formula & symmetry & theory & remark & ΔE_mix vs. P3m1 SnSi2CGe2 and P3m1 PbSi2CGe2 [meV/atom] \\
\hline
C2Ge4PbSi4Sn & Cm & DFT-HSE06 & doubtful: it includes the strain energy of another functional's geometry & -1.402 \\